r2SCAN meta-GGA run on Fr2ZnCdAs2 [P-6m2], SL with (m, n) = (1, 1) finished: formation enthalpy = -0.47 eV atom⁻¹
MACE-MPA-0 (machine-learned potential) run on AgCuAuI2Br2 [P-4], SL with (m, n) = (2, 2) (remark: doubtful: it relaxed to a cell whose proportions differ from the given one's by over 8%) finished: K0 = 11 GPa
r2SCAN meta-GGA run on cadmium selenide (CdSe) [Fm-3m] finished: mean density of states in a window of roughly ±0.4 eV centred on EF = 0.258 states/eV per atom
DFT (PBEsol) run on CrFeIr2 [P2/m], SL with (m, n) = (2, 2) finished: atomic volume = 12.5 Å3/atom